DFT results

Ta₆Mo in I4/mmm by r2SCAN -> minimum Ta–Mo interatomic distance 2.79 angstrom, Ta–Ta nearest-neighbor distance 2.85 angstrom
TlPbYBr₆ in P-31c by r2SCAN+rVV10 shifted to the HSE06 gap -> photon energy at which the direct absorption coefficient reaches 1 μm⁻¹ 4.40 eV, calculated absorption onset energy minus bandgap 0.08 eV, photon energy at which the direct absorption coefficient reaches 10 μm⁻¹ 4.71 eV, coefficient of direct absorption for 589 nm light 0.00 per μm, photovoltaic efficiency limit of a 0.5 μm film from direct optical transitions 0.0 %
TiGeMoO6 in P-31c by r2SCAN+U -> electron effective mass 3.40 m_e
Y2Pd3Pt3 in Pmmm by r2SCAN -> mean net atomic charge of Y from Bader analysis 1.77 e, mean net atomic charge of Pd from Bader analysis -0.41 e, mean net atomic charge of Pt from Bader analysis -0.77 e
CeUCl₆ in P-6 by r2SCAN+U -> magnetic moment 0.00 μ_B/atom
La₅MgCu₄ in P4/mmm by r2SCAN -> free-carrier plasma energy without interband screening 4.31 eV, smallest principal value of unscreened ħω_p 3.71 eV, lowest volume plasmon energy Ep 10.88 eV, plasmonic quality factor −ε1/ε2 at 633 nm 0.27, solar absorptance αs (opaque) 40 %, visible light transmittance of a 10 nm film 28 %
CsSnI₂Br perovskite in P4/mmm by r2SCAN+rVV10 -> E_f -1.14 eV/atom
ordered NbW₁.₅Mo₁.₅ in Immm by r2SCAN -> free-carrier plasma energy without interband screening 7.30 eV, smallest principal value of unscreened ħω_p 6.94 eV, lowest volume plasmon energy Ep 10.65 eV, plasmonic quality factor −ε1/ε2 at 633 nm 0.11, solar absorptance αs (opaque) 35 %, visible light transmittance of a 10 nm film 18 %
Sc₄Rh₂AuIn in R-3m by r2SCAN -> absorptive part of the interband relative permittivity at 3 eV 11, absorptive part of the interband relative permittivity at 5 eV 9.8
Ca₅Ga₂As₆ in Pbam by r2SCAN shifted to the HSE06 gap -> n(0) 3.19, high-frequency dielectric constant 10.2, n(589 nm) 3.63, optical anisotropy Δn in the long-wavelength limit 0.280, Δn at 589 nm 0.182, photon energy at which the direct absorption coefficient reaches 1 μm⁻¹ 1.32 eV
Ru2GaAl in P4/mmm by r2SCAN (remark: metallic, and in good metals electrons carry most of the heat) -> Wiedemann–Franz estimate of κe at T = 300 K 84 W/m·K, Pugh ratio (K/G) 2.01, speed of sound (longitudinal) 6.36 km s⁻¹, sound velocity vT (shear mode) 3.48 km s⁻¹, Debye sound velocity vD 3.88 km s⁻¹, characteristic Debye temperature Θ 487 K, theoretical minimum κL 1.3 W/m·K
LiBr·H₂O in Cmcm by r2SCAN -> EFG Vzz (O) -14.0 ×10²¹ V/m², asymmetry parameter η of the O EFG tensor 0.76, magnitude of the O quadrupole coupling constant 8.64 MHz, highest ν_NQR(O) 2.38 MHz, EFG Vzz (H) 3.69 ×10²¹ V/m², asymmetry parameter η of the H EFG tensor 0.12
YIr₃Si₂ in P6/mmm by r2SCAN -> EFG Vzz (Y) 1.55 ×10²¹ V/m², asymmetry parameter η of the Y EFG tensor 0.00, EFG Vzz (Si) -3.59 ×10²¹ V/m², asymmetry parameter η of the Si EFG tensor 0.00
BaW2P2 in I4/mmm by r2SCAN -> mean atomic volume 20.9 A^3/atom
Na₂NiOsO₆ in P2₁/c by HSE06 -> largest sphere-integrated Ni moment magnitude 1.71 μ_B
TlTbCdCl6 in P-31c by r2SCAN+rVV10 -> in-plane electron effective mass m*ab 0.63 m_e, electron m* (∥ c) 1.6 m_e